Simulation summary

formula & space group & functional & energy separation ΔE to the next valence band [eV] \\
\hline
V$_{2}$Te$_{2}$O$_{9}$ & No. 43 & r2SCAN meta-GGA & 0.02 \\